We ran HSE06-D3(BJ)//r2SCAN+rVV10 on Hf(NO3)4 adsorbed on a full inhibitor layer of butanethiol (bound by BuSH + OH* → C4H9S* + H2O; 3.3 per nm²) on amorphous HfO2 with 6.7 OH per nm² (1.19 nm² cell) (remark: not checked against measurements; includes a rearrangement of the surface; one patch of a glass that a learned potential made) and found that its molecular adsorption energy (negative if bound) is -1.16 eV.

We ran r2SCAN+rVV10 on H2 adsorbed on TiN(111) with a full O overlayer on the next-layer N sites, a third of it H-terminated, carrying O-WCl4* from WCl5 + O-H* → O-WCl4* + HCl (slab cell with a surface area of 0.93 nm²) (remark: not checked against measurements; the precursor's own reaction is doubtful) and found that its molecular adsorption energy (negative if bound) is -0.06 eV.

When tetrakis(dimethylamido)hafnium adsorbed on a full inhibitor layer of octylphosphonic acid (bound by OctPO3H2 → PC8H18O3* + ½ H2; 5.4 per nm²), less one molecule per cell, on clean W(110) (slab cell with a surface area of 1.48 nm²) is calculated with rev-vdW-DF2//r2SCAN+rVV10 (remark: not checked against measurements; the reference layer relaxed to a lower form), the molecular adsorption energy (negative if bound) is -0.48 eV.

When bis(cyclopentadienyl)dimethylhafnium adsorbed on a full inhibitor layer of aniline (bound by aniline → C6H6N* + ½ H2; 5.4 per nm²) on clean Cu(111) (slab cell with a surface area of 1.48 nm²) is calculated with optB88-vdW//r2SCAN+rVV10 (remark: not checked against measurements), the molecular adsorption energy (negative if bound) is -0.65 eV.

When SiH2I2 adsorbed on a full inhibitor layer of (dimethylamino)trimethylsilane (bound by SiMe3(NMe2) + H* → SiC3H9* + C2H7N; 2.8 per nm²), less one molecule per cell, on amorphous SiO2 with 4.1 OH per nm² (1.45 nm² cell) is calculated with HSE06-D3(BJ)//r2SCAN+rVV10 (remark: not checked against measurements; one patch of a glass that a learned potential made; the slab has a lower form), the molecular adsorption energy (negative if bound) is -0.70 eV.